According to GGA-PBEsol, oxygen interstitial at the 60-degree dislocation with a 1/2⟨110⟩ Burgers vector in gold in #225 (b = 1/2⟨110⟩, ξ ∥ ⟨110⟩, (111) glide plane, defect repeated periodically every 8.7 Å along the line) has a nearest-neighbor distance of O in the bulk of 2.11 angstrom and a Löwdin charge of O in the bulk of -0.92 e. According to r²SCAN, O_As at the As core of the Lomer edge dislocation in gallium(III) arsenide in #216 (Burgers vector 1/2⟨110⟩, line along ⟨110⟩, glide plane (001), core structure: 5/7 ring, one defect per 16.0 Å of line) (remark: the crystal between the cell's cores is strongly sheared) has a d_min(O–X) in bulk, X = any neighboring atom, charge state +1 of 2.01 angstrom and a Löwdin charge of O in the bulk, charge state +1 of -0.67 e.